Computed values

| crystal | symmetry | theory | remark | calculated onset above band gap [eV] | onset of direct absorption at 10 per μm [eV] | direct absorption at 589 nm [per μm] | efficiency of an ideal solar cell 0.5 μm thick by direct absorption [%] |
|---|---|---|---|---|---|---|---|
| SnCrTlCl6 | P312, trigonal | r2SCAN+U+rVV10 shifted to the HSE06 gap | - | 0.08 | 3.59 | 0.00 | 6.5 |
| ReSm2O5 | P4/n, tetragonal | r2SCAN shifted to the HSE06 gap | 4f levels left out | 0.50 | 3.72 | 0.012 | 9.8 |
| Am3Mg2Sb3O14 | R-3m, rhombohedral | r2SCAN shifted to the HSE06 gap | - | 0.05 | 2.51 | 0.00 | 13.8 |
| Bi2Na8Se | Immm, orthorhombic | r2SCAN+rVV10 shifted to the HSE06 gap | - | 0.34 | 1.96 | 13 | 4.3 |
| CdLiRbSe2 | I-4m2, tetragonal | r2SCAN+rVV10 shifted to the HSE06 gap | - | 0.10 | 3.52 | 0.00 | 11.1 |
| CaEr2S4 | Pnma | r2SCAN shifted to the HSE06 gap | 4f levels left out | 0.82 | 3.92 | 0.00 | 3.0 |
| Mo2Sr5N7 | P-1, triclinic | r2SCAN shifted to the HSE06 gap | - | 0.21 | 3.63 | 0.10 | 15.0 |
| RaLa3Ni2O8 | Amm2 | r2SCAN+U shifted to the HSE06 gap | - | 0.01 | 1.40 | 34 | 33.3 |
| Na2PuS3 | C2/m | r2SCAN shifted to the HSE06 gap | - | 0.24 | 2.06 | 15 | 23.1 |
| TaC2H6TeCl5 | Cmc2_1, orthorhombic | r2SCAN+rVV10 shifted to the HSE06 gap | - | 0.10 | 2.91 | 0.00 | 6.2 |
| VCaCsS4 | P2_1/m, monoclinic | r2SCAN+rVV10 shifted to the HSE06 gap | - | 0.35 | 2.81 | 0.00 | 7.8 |
| Sr2MnMoN4 | Pmmn | r2SCAN shifted to the HSE06 gap | - | 0.49 | 2.87 | 0.00 | 12.6 |
| Tl2RbSF | P2_1/m, monoclinic | r2SCAN+rVV10 shifted to the HSE06 gap | - | 0.61 | 2.68 | 0.00 | 8.9 |
| WTe2 | R3m, rhombohedral | r2SCAN+rVV10 shifted to the HSE06 gap | - | 0.08 | 1.49 | 22 | 30.2 |
| RhPbKO4 | Imma, orthorhombic | r2SCAN shifted to the HSE06 gap | - | 0.06 | 1.82 | 44 | 28.8 |
| Pu3CaCs2O12 | P-1, triclinic | r2SCAN shifted to the HSE06 gap | - | 0.04 | 2.53 | 0.00 | 12.0 |